{"compound": "monoclinic Ti-Au-Zn compound Ti4AuZn5", "space_group": "C2/m", "method": "r2SCAN", "average volume of titanium atoms by Bader partitioning [Å³]": 11.9, "average volume of gold atoms by Bader partitioning [Å³]": 23.5, "average volume of zinc atoms by Bader partitioning [Å³]": 16.7}
{"compound": "orthorhombic Ag3SbSe4", "space_group": "Pmn21", "method": "r2SCAN+rVV10", "average volume of silver atoms by Bader partitioning [Å³]": 22.0, "average volume of antimony atoms by Bader partitioning [Å³]": 22.5, "average volume of selenium atoms by Bader partitioning [Å³]": 30.0}
{"compound": "Ba2Au6GaSi2", "space_group": "R-3m", "method": "r2SCAN", "average volume of barium atoms by Bader partitioning [Å³]": 28.5, "average volume of gold atoms by Bader partitioning [Å³]": 29.1, "average volume of gallium atoms by Bader partitioning [Å³]": 14.7, "average volume of silicon atoms by Bader partitioning [Å³]": 14.8}
{"compound": "orthorhombic Ca-Ag-Sn compound Ca4Ag3Sn", "space_group": "Pmm2", "method": "r2SCAN", "average volume of calcium atoms by Bader partitioning [Å³]": 16.2, "average volume of silver atoms by Bader partitioning [Å³]": 37.4, "average volume of tin atoms by Bader partitioning [Å³]": 43.2}
{"compound": "rhombohedral CsTl2Zn2Cl7 (cesium thallium zinc chloride)", "space_group": "R32", "method": "r2SCAN+rVV10", "average volume of cesium atoms by Bader partitioning [Å³]": 38.3, "average volume of thallium atoms by Bader partitioning [Å³]": 35.9, "average volume of zinc atoms by Bader partitioning [Å³]": 12.5, "average volume of chlorine atoms by Bader partitioning [Å³]": 33.2}
{"compound": "Pd5SbSe2", "space_group": "I4/mmm", "method": "r2SCAN+rVV10", "average volume of palladium atoms by Bader partitioning [Å³]": 16.6, "average volume of antimony atoms by Bader partitioning [Å³]": 16.9, "average volume of selenium atoms by Bader partitioning [Å³]": 23.5}
{"compound": "Ca2Ag2IrO6", "space_group": "C2/m", "method": "r2SCAN", "average volume of silver atoms by Bader partitioning [Å³]": 25.6, "average volume of calcium atoms by Bader partitioning [Å³]": 12.0, "average volume of iridium atoms by Bader partitioning [Å³]": 10.7, "average volume of oxygen atoms by Bader partitioning [Å³]": 14.9}
{"compound": "cubic Cs2PbCdBr6 (cesium lead cadmium bromide)", "space_group": "Fm-3m", "method": "r2SCAN+rVV10", "average volume of cesium atoms by Bader partitioning [Å³]": 42.2, "average volume of lead atoms by Bader partitioning [Å³]": 23.6, "average volume of cadmium atoms by Bader partitioning [Å³]": 16.5, "average volume of bromine atoms by Bader partitioning [Å³]": 40.2}
{"compound": "trigonal RbCr(SeO4)2", "space_group": "P-3", "method": "r2SCAN", "average volume of rubidium atoms by Bader partitioning [Å³]": 27.2, "average volume of chromium atoms by Bader partitioning [Å³]": 7.6, "average volume of selenium atoms by Bader partitioning [Å³]": 8.3, "average volume of oxygen atoms by Bader partitioning [Å³]": 15.8}
{"compound": "tetragonal Ba-Ca-Zn compound Ba3CaZn2", "space_group": "P4mm", "method": "r2SCAN", "average volume of barium atoms by Bader partitioning [Å³]": 41.1, "average volume of calcium atoms by Bader partitioning [Å³]": 27.9, "average volume of zinc atoms by Bader partitioning [Å³]": 44.9}
{"compound": "GaHf5S8", "space_group": "C2/m", "method": "r2SCAN", "average volume of gallium atoms by Bader partitioning [Å³]": 28.8, "average volume of hafnium atoms by Bader partitioning [Å³]": 12.8, "average volume of sulfur atoms by Bader partitioning [Å³]": 25.6}
{"compound": "orthorhombic Y3Ir2PdIn2Sn", "space_group": "Amm2", "method": "r2SCAN", "average volume of yttrium atoms by Bader partitioning [Å³]": 15.1, "average volume of iridium atoms by Bader partitioning [Å³]": 28.7, "average volume of palladium atoms by Bader partitioning [Å³]": 22.2, "average volume of indium atoms by Bader partitioning [Å³]": 21.8, "average volume of tin atoms by Bader partitioning [Å³]": 23.0}
{"compound": "Zn2GeSiN4", "space_group": "P21", "method": "r2SCAN", "average volume of zinc atoms by Bader partitioning [Å³]": 10.3, "average volume of germanium atoms by Bader partitioning [Å³]": 8.4, "average volume of silicon atoms by Bader partitioning [Å³]": 3.3, "average volume of nitrogen atoms by Bader partitioning [Å³]": 13.5}
{"compound": "orthorhombic RbLiP2O6", "space_group": "Fdd2", "method": "r2SCAN", "average volume of rubidium atoms by Bader partitioning [Å³]": 27.8, "average volume of lithium atoms by Bader partitioning [Å³]": 3.0, "average volume of phosphorus atoms by Bader partitioning [Å³]": 2.9, "average volume of oxygen atoms by Bader partitioning [Å³]": 17.7}
{"compound": "trigonal Ti8In4CN3", "space_group": "P-3m1", "method": "r2SCAN", "average volume of titanium atoms by Bader partitioning [Å³]": 10.3, "average volume of indium atoms by Bader partitioning [Å³]": 25.0, "average volume of carbon atoms by Bader partitioning [Å³]": 13.4, "average volume of nitrogen atoms by Bader partitioning [Å³]": 12.0}
{"compound": "monoclinic LiGa(NH2)4", "space_group": "P21/c", "method": "r2SCAN+rVV10", "average volume of lithium atoms by Bader partitioning [Å³]": 3.3, "average volume of gallium atoms by Bader partitioning [Å³]": 10.1, "average volume of nitrogen atoms by Bader partitioning [Å³]": 17.5, "average volume of hydrogen atoms by Bader partitioning [Å³]": 4.1}
{"compound": "Ti3Mn2RuSi3", "space_group": "Amm2", "method": "r2SCAN", "average volume of titanium atoms by Bader partitioning [Å³]": 9.9, "average volume of manganese atoms by Bader partitioning [Å³]": 13.1, "average volume of ruthenium atoms by Bader partitioning [Å³]": 18.6, "average volume of silicon atoms by Bader partitioning [Å³]": 16.5}
{"compound": "La5Pt2Sb", "space_group": "I4/mcm", "method": "r2SCAN", "average volume of lanthanum atoms by Bader partitioning [Å³]": 26.0, "average volume of platinum atoms by Bader partitioning [Å³]": 33.0, "average volume of antimony atoms by Bader partitioning [Å³]": 43.1}
{"compound": "monoclinic BaIr2Si2 (barium iridium silicide)", "space_group": "P21/c", "method": "r2SCAN", "average volume of barium atoms by Bader partitioning [Å³]": 25.1, "average volume of iridium atoms by Bader partitioning [Å³]": 26.4, "average volume of silicon atoms by Bader partitioning [Å³]": 12.4}
{"compound": "orthorhombic vanadium antimonate", "space_group": "Pnna", "method": "r2SCAN", "average volume of vanadium atoms by Bader partitioning [Å³]": 6.5, "average volume of antimony atoms by Bader partitioning [Å³]": 17.7, "average volume of oxygen atoms by Bader partitioning [Å³]": 12.7}
{"compound": "monoclinic La-Au-Ga compound La2AuGa2", "space_group": "C2/m", "method": "r2SCAN", "average volume of lanthanum atoms by Bader partitioning [Å³]": 24.5, "average volume of gold atoms by Bader partitioning [Å³]": 28.2, "average volume of gallium atoms by Bader partitioning [Å³]": 25.1}
{"compound": "Fr3PdF7", "space_group": "P4/mbm", "method": "r2SCAN", "average volume of francium atoms by Bader partitioning [Å³]": 38.8, "average volume of palladium atoms by Bader partitioning [Å³]": 10.3, "average volume of fluorine atoms by Bader partitioning [Å³]": 15.7}
{"compound": "triclinic ZnCrSiO5", "space_group": "P-1", "method": "r2SCAN+U", "average volume of zinc atoms by Bader partitioning [Å³]": 9.7, "average volume of chromium atoms by Bader partitioning [Å³]": 6.7, "average volume of silicon atoms by Bader partitioning [Å³]": 2.8, "average volume of oxygen atoms by Bader partitioning [Å³]": 13.2}
{"compound": "tetragonal KLiS (potassium lithium sulfide)", "space_group": "P4/nmm", "method": "r2SCAN", "average volume of potassium atoms by Bader partitioning [Å³]": 21.7, "average volume of lithium atoms by Bader partitioning [Å³]": 3.6, "average volume of sulfur atoms by Bader partitioning [Å³]": 39.3}